According to r2SCAN+rVV10, MeOH adsorbed on bare θ-TaN(0001), ending in Ta (molecular adsorption, coverage 1.12 nm⁻²) (remark: the surface is metastable, as it has a lower form; at best metastable, as a reacted form is lower in r2SCAN+rVV10) has a net Bader charge on the adsorbate of -0.03 e and a work function change on adsorption of -1.10 eV.

At the r2SCAN+rVV10 level, octafluorocyclobutane adsorbed on Si0.5Ge0.5(100)-(2×1), with one Cl on each dimer atom (molecular adsorption, coverage 0.82 nm⁻²) (remark: one random arrangement of the alloy) shows a net Bader charge on the adsorbate of -0.02 e and a vacuum level shift on adsorption of 0.02 eV.

According to r2SCAN+rVV10, Me2O adsorbed on hydroxylated α-Al2O3(0001), with 15.3 bridging OH per nm² (molecular adsorption, coverage 0.73 nm⁻²) has a net Bader charge on the adsorbate of 0.01 e and a vacuum level shift on adsorption of -0.33 eV.

According to rev-vdW-DF2, a C2 surface species on ScSi(010) with Sc and Si in the topmost layer (axis lengths c < a < b) has a net Bader charge on the adsorbate of -2.09 e, a work function change on adsorption (one adsorbate per 1.16 nm²) of 0.31 eV and a highest harmonic wavenumber of the adsorbate of 1409 cm-1.

At the r2SCAN+rVV10 level, WOCl₄ adsorbate on a hydroxylated TiO₂(001) anatase surface with a terminal OH coverage of 4.7 per nm² (molecular adsorption, coverage 0.78 nm⁻²) (remark: the real surface's reconstruction is left out) shows a net Bader charge on the adsorbate of -0.24 e and a vacuum level shift on adsorption of 0.29 eV.

At the r2SCAN+rVV10 level, Hf(OiPr)4 adsorbed on TiN(111), with a full layer of O in the places of the next N (molecular adsorption, coverage 0.68 nm⁻²) (remark: an idealized termination; at best metastable, as a reacted form is lower in r2SCAN+rVV10; a bond of the surface opens) shows a net Bader charge on the adsorbate of 0.25 e and a work function change on adsorption of -1.55 eV.

According to r2SCAN+rVV10, COS adsorbed on the bare (110) facet of Mo (molecular adsorption, coverage 0.89 nm⁻²) (remark: partly dissociated, with a bond stretched by over 18%; at best metastable, as a reacted form is lower in r2SCAN+rVV10) has a net Bader charge on the adsorbate of -1.53 e and a work function change on adsorption of 0.12 eV.

At the rev-vdW-DF2 level, Ti(CH3NCH2)(N(CH3)2)3 adsorbed on Al-terminated Al3Ti(110) shows a net Bader charge on the adsorbate of -1.29 e, a work function change on adsorption (one adsorbate per 1.87 nm²) of -0.77 eV and a highest harmonic wavenumber of the adsorbate of 3047 cm-1.

At the r2SCAN+rVV10 level, trisilylamine adsorbed on Ir(111), with a quarter layer of O in fcc hollows (2×2) (coverage 0.98 per nm², intact) (remark: at best metastable, as a reacted form is lower in r2SCAN+rVV10) shows a net Bader charge on the adsorbate of 0.19 e and a work function change on adsorption of -0.87 eV.

At the r2SCAN+rVV10 level, SiH2(NEt2)2 adsorbed on hydroxylated monoclinic HfO2(-111), with 2.3 terminal OH, 2.3 bridging OH and 2.3 H2O per nm² (coverage 0.57 per nm², intact) shows a net Bader charge on the adsorbate of 0.06 e and a vacuum level shift on adsorption of -0.45 eV.

According to rev-vdW-DF2, COOH/CoSi₂(110) with mixed Co/Si termination has a net Bader charge on the adsorbate of -0.71 e, a work function change on adsorption (one adsorbate per 1.21 nm²) of -0.13 eV and a highest harmonic wavenumber of the adsorbate of 3609 cm-1.

At the rev-vdW-DF2 level, the CHCHCCO adsorbate on Ru(101̄5) shows a net Bader charge on the adsorbate of -1.29 e, a work function change on adsorption (one adsorbate per 1.35 nm²) of -0.11 eV and a highest harmonic wavenumber of the adsorbate of 3000 cm-1.

At the rev-vdW-DF2 level, CH₃CCHC/CoSi(100) with mixed Co/Si termination shows a net Bader charge on the adsorbate of -1.88 e, a work function change on adsorption (one adsorbate per 1.17 nm²) of -0.34 eV and a highest harmonic wavenumber of the adsorbate of 3010 cm-1.

At the rev-vdW-DF2 level, NbH2Cp adsorbed on Si-terminated NbSi2(10-12) (remark: the surface itself rearranges) shows a net Bader charge on the adsorbate of -0.04 e, a work function change on adsorption (one adsorbate per 1.53 nm²) of -0.62 eV and a highest harmonic wavenumber of the adsorbate of 3159 cm-1.

According to rev-vdW-DF2, N adatom on Si-terminated tetragonal WSi₂(112) has a net Bader charge on the adsorbate of -1.98 e, a work function change on adsorption (one adsorbate per 1.24 nm²) of 0.02 eV and a highest harmonic wavenumber of the adsorbate of 736 cm-1.

According to rev-vdW-DF2, MoNF₂ adsorbed on the Mo/N-terminated (001) surface of β-Mo₂N has a net Bader charge on the adsorbate of -1.04 e, a work function change on adsorption (one adsorbate per 1.08 nm²) of 0.18 eV and a highest harmonic wavenumber of the adsorbate of 862 cm-1.

At the r2SCAN+rVV10 level, aniline adsorbed on bare Cu2O(111) (molecular adsorption, coverage 0.81 nm⁻²) shows a net Bader charge on the adsorbate of 0.13 e and a vacuum level shift on adsorption of -0.83 eV.

According to r2SCAN+rVV10, H2O2 adsorbed on Si(111), with one H on each top Si atom (coverage 0.87 per nm², intact) (remark: at best metastable, as a reacted form is lower in r2SCAN+rVV10) has a net Bader charge on the adsorbate of -0.03 e and a vacuum level shift on adsorption of 0.03 eV.

At the r2SCAN+rVV10 level, the HfCl₄/β-Ga₂O₃(010) adsorption system, bare surface (molecular adsorption, coverage 0.73 nm⁻²) (remark: the surface is metastable, as it has a lower form; at best metastable, as a reacted form is lower in r2SCAN+rVV10; a bond of the surface opens) shows a net Bader charge on the adsorbate of 0.11 e and a vacuum level shift on adsorption of 0.44 eV.

At the rev-vdW-DF2 level, the CH₃CH₂CH₂C adsorbate on Rh(111) shows a net Bader charge on the adsorbate of -0.19 e, a work function change on adsorption (one adsorbate per 1.01 nm²) of -0.64 eV and a highest harmonic wavenumber of the adsorbate of 3011 cm-1.

According to rev-vdW-DF2, nitrogen adatom on the (110) face of NiAl with both aluminum and nickel in the terminating layer has a net Bader charge on the adsorbate of -1.93 e, a work function change on adsorption (one adsorbate per 0.94 nm²) of -0.09 eV and a highest harmonic wavenumber of the adsorbate of 602 cm-1.

According to r2SCAN+rVV10, SiH3Cl adsorbed on amorphous SiO2 with 4.1 OH per nm² (coverage 0.69 per nm², intact) (remark: one small patch, and a learned potential made the glass; the surface is metastable, as it has a lower form) has a net Bader charge on the adsorbate of 0.01 e and a vacuum level shift on adsorption of -0.01 eV.

According to rev-vdW-DF2, SiH₂SiH₂/NiSi(111) with mixed Ni/Si termination has a net Bader charge on the adsorbate of 0.19 e, a work function change on adsorption (one adsorbate per 1.16 nm²) of -0.18 eV and a highest harmonic wavenumber of the adsorbate of 2145 cm-1.

At the r2SCAN+rVV10 level, HfF₄/a-Si₂N₂O (surface groups per nm²: 1.7 NH₂, 3.4 OH, 3.4 NH) (molecular adsorption, coverage 0.85 nm⁻²) (remark: one small patch, and a learned potential made the glass; the surface is metastable, as it has a lower form) shows a net Bader charge on the adsorbate of -0.16 e and a vacuum level shift on adsorption of 1.29 eV.